Computed values

When GaAlNAs (P3m1) (biaxial ε∥ = -0.8%, (0001) plane) is calculated with LDA (remark: doubtful), the average Fermi velocity is 4.375 10⁵ m/s.

We ran HSE06@PBE on a nanosheet of tungsten ditelluride and found that its calculated band gap is 1.74 eV.